At the HISS level, a V_O–NH complex near the a-Al<sub>2</sub>O<sub>3</sub>/monolayer MoS<sub>2</sub> interface (d<sub>int</sub> = 1.5 Å (in a-Al<sub>2</sub>O<sub>3</sub>, from interface #1)) (remark: one site in one model; not checked against measurements) shows a binding energy (positive if bound) relative to a free NH radical (charge +1 before and after) of 4.97 eV and a binding energy (positive if bound) relative to a free NH radical (charge 0 before and after) of 7.08 eV. According to HISS, an O vacancy with added NH near the interface of monoclinic HfO2(001) on amorphous SiO2 (0.2 Å into the monoclinic HfO2 from interface 1) (remark: one site in one model; not checked against measurements) has a binding energy (positive if bound) relative to a free NH radical (charge +1 before and after) of 4.87 eV, a binding energy (positive if bound) relative to a free NH radical (charge 0 before and after) of 6.81 eV and a binding energy (positive if bound) relative to a free NH radical (Fermi level at the CBM of monoclinic HfO2) of 6.09 eV.